DFT results

The band of the antisymmetric Si-H stretch of SiH2 bonded to Cl and Ge (one mode per cell) at the reacting site after the step SiH2Cl2(g) → SiH2Cl* + Cl* (at the two atoms of one dimer (bare Si and bare Ge)) on Si(001)-(2×1) slab with the remaining surface sites passivated by hydrogen (cell area 2.4 nm²) was studied in PBEsol (remark: not checked against measurements; the product may have lower forms), where its surface-normal component of the infrared intensity per cell equals 0.0 km/mol. Within PBEsol, the band of the bend of OH bonded to Si (mixed with the motion of the slab's own bonds; Si-O stretch of OH bonded to Si; the higher in wavenumber of 2 such; 3 modes per cell) at the reacting site before the step O-H* + HfCl4 → O-HfCl3* + HCl on (101) surface of α-cristobalite SiO2 with 4.9 Q³ silanols/nm² (cell area 1.6 nm²) (remark: not checked against measurements; rough, from few k-points) is found to have a per-cell infrared absorption intensity summed over x and y in the surface plane of 220 km/mol.